First-principles data

amorphous oxide with a metal composition of In:Ga:Zn = 3:1:2, O atom (bonded to 2 In and 1 Zn; 3.01 Å from the defect) at an O vacancy holding two H (charge +2; as one H on metal and a hydroxyl; the missing O was bonded to 2 In, 1 Ga and 1 Zn; nearest metals In at 2.0 Å, In at 2.2 Å, Ga at 2.2 Å, Zn at 2.9 Å and Ga at 3.4 Å) / HSE06 on r2SCAN geometries (remark: such values missed their lab check; a learned potential made the glass) / ¹⁷O C_Q: 5.07 MHz
bare Ru(0001), band of the Ru-O stretch of O bonded to Mo and Ru (one mode per cell) at the reacting site after the step MoOCl4 → MoOCl3* + Cl*, 1.0 nm² cell / DFT-PBEsol (remark: such values missed their lab check in r2SCAN+rVV10; the product may have lower forms) / wave number (harmonic): 401 cm-1
Fd-3m Ge_(1−x)Bi_x with x = 1.85% (8.1×10²⁰ substitutional Bi atoms per cm³), neutral dopants in a periodic supercell, undoped r2SCAN lattice parameters, without SOC, CBM taken at L / LAK on r2SCAN geometries (remark: the same calculation in HSE06 missed its lab check; the sampled k-points may miss some valleys) / blue shift of the absorption edge of the undoped host at the same electron concentration in jellium: 0.386 eV / Drude effective mass of the pure host with as many conduction electrons on a homogeneous positive background: 0.188 m0 / unscreened free-carrier plasma energy of the undoped crystal with as many electrons and a uniform neutralising background: 2.44 eV
tetragonal (P42/nmc) Hf0.5Zr0.5O2 with W on 6.25% of the cation sites and compensating vacancies on 3.12% of the cation sites, stress-free, one quasi-random Zr15Hf14W2O64 cell / DFT (LDA) (remark: the same calculation in r2SCAN+rVV10 missed its lab check; the tetragonal cell is distorted, and is tetragonal only on average) / average low-frequency dielectric constant at constant strain: 36.9 / minimum principal value of the static relative permittivity tensor at fixed strain: 24.0 / intermediate principal component of the static permittivity tensor (clamped): 39.5 / ε_max^S (static, largest principal value): 47.3
MoON on Mo/N-terminated β-Mo₂N(001) / RPBE//rev-vdW-DF2 (remark: the same calculation in rev-vdW-DF2 missed its lab check) / formation energy w.r.t. Mo(s) + NH₃(g) + H₂O(g) + H₂(g): 0.40 eV
non-crystalline Si₃N₄ with 4.3 surface NH₂ and 4.3 surface NH per square nanometer, reaction RuO4 → RuO4* (in which the surface's Si-N bond parts) at a full inhibitor layer of butyltrihydroxysilane (bound by Si(nBu)(OH)3 + NH2* → SiC4H11O3* + NH3; 3.4 per nm²), less one molecule per cell,, cell footprint 1.16 nm², gas pressure set to 10 Pa / transition-state theory on HSE06-D3(BJ)//r2SCAN+rVV10 (remark: not checked against measurements; a structure isn't fully relaxed; from a constrained structure, not a true saddle; its edge-sharing tetrahedra may be unusually reactive; one patch of a glass that a learned potential made; other bonds change too; the reference layer relaxed to a lower form; the slab has a lower form; with estimated vibrations) / base-10 logarithm of the unimolecular rate constant from the adsorbed state in s⁻¹ at 250 °C: -19.7
the gas-phase ligand exchange WH2Cp2 + SiH2Cl2 → WHCp2Cl + SiH3Cl / transition-state theory with Eckart tunneling on ωB97M-V//ωB97X-D3(BJ) (remark: not checked against measurements) / common logarithm of the high-pressure limiting rate coefficient in cm³ molecule⁻¹ s⁻¹ at 100 °C: -34.6 / common logarithm of the high-pressure limiting rate coefficient in cm³ molecule⁻¹ s⁻¹ at 200 °C: -30.3 / common logarithm of the high-pressure limiting rate coefficient in cm³ molecule⁻¹ s⁻¹ at 300 °C: -27.5 / common logarithm of the high-pressure limiting rate coefficient in cm³ molecule⁻¹ s⁻¹ at 400 °C: -25.5
the gas-phase dissociation GaMe(SH) → Ga(SH) + CH3 / B2GP-PLYP-D3(BJ)//ωB97X-D3(BJ) (remark: not checked against measurements) / BDE(0 K): 1.12 eV
TiBr₄ adsorbate on the clean (111) surface of rhodium, adsorbed without dissociation, 1.01/nm² / rev-vdW-DF2 (remark: the same calculation in r2SCAN+rVV10 missed its lab check; partly dissociated, with a bond stretched by over 18%) / E_ads (negative for stable adsorption): -3.29 eV
the reaction Ti(N(CH3)2)2Cl* + Al(CH3)3Cl* → Ti(N(CH3)2)2(CH3)Cl* + Al(CH3)2Cl* on Al-terminated Al3Ti(110) / harmonic transition-state theory on RPBE//rev-vdW-DF2 (remark: an adsorbate has partly split) / log10 of the reverse rate constant in s⁻¹ at 300 °C, per site at unit coverages: 4.1
zinc-blende CdS in F-43m, Mgᵢ defect / DD-RSH-CAM (remark: a further charge may be stable; a lower state may be missing; this method missed its lab check) / max. stable charge state q: 2 e / lowest stable defect charge state: 0.00 e
rutile GeO₂ in P4₂/mnm, Sb_Ge defect, charge state +1 / DFT-r2SCAN (remark: such values missed their lab check) / ΔEB(O 1s) relative to the perfect crystal (initial state, mean of 6 atoms 2.0 Å from the defect centre): 0.74 eV / ΔEB(Ge 2p) relative to the perfect crystal (initial state, mean of 2 atoms 2.9 Å from the defect centre): 0.41 eV / ΔEB(O 1s) relative to the perfect crystal (initial state, mean of 4 atoms 3.3 Å from the defect centre): 0.35 eV / ΔEB(O 1s) relative to the perfect crystal (initial state, mean of 3 atoms 3.5 Å from the defect centre): 0.27 eV
wurtzite-type AlN with magnesium substituted on 16.7% and hafnium on 16.7% of the cation sites, (0001) thin film under +1% biaxial strain, one quasirandom Al₃₂Mg₈Hf₈N₄₈ supercell / DFT-PBEsol (remark: not checked against measurements) / a-axis lattice parameter: 3.276 Å / c: 4.973 Å
monoclinic HfO₂ in P2₁/c, Al_Hf-V_O pair, O site (3 × Hf, 2.04–2.14 Å), q = +1 / DFT-r2SCAN (remark: such values missed their lab check) / initial-state ΔBE(O 1s) vs. defect-free crystal (single atom at r = 1.8 Å from defect center): 0.24 eV / initial-state ΔBE(O 1s) vs. defect-free crystal (single atom at r = 2.0 Å from defect center): 0.03 eV / initial-state ΔBE(O 1s) vs. defect-free crystal (single atom at r = 2.2 Å from defect center): 0.08 eV / initial-state ΔBE(O 1s) vs. defect-free crystal (single atom at r = 2.4 Å from defect center): -0.18 eV / initial-state ΔBE(O 1s) vs. defect-free crystal (single atom at r = 2.5 Å from defect center): -0.01 eV / initial-state ΔBE(O 1s) vs. defect-free crystal (single atom at r = 3.1 Å from defect center): 0.22 eV
reaction Ti(Cp)* → Ti* + (Cp)* on Si-terminated TiSi(210) (axes b < c < a) / r2SCAN+rVV10//rev-vdW-DF2 (remark: this method puts whole depositions too far uphill) / surface reaction energy ΔE, each adsorbate in its own cell: 1.70 eV
gaseous Zn2Cl4, the dimer of ZnCl2, from the crystal with space group P42/nmc, 2 formula units per primitive cell / rev-vdW-DF2 / permanent electric dipole moment (μ): 0.00 D / lowest harmonic frequency: 25 cm-1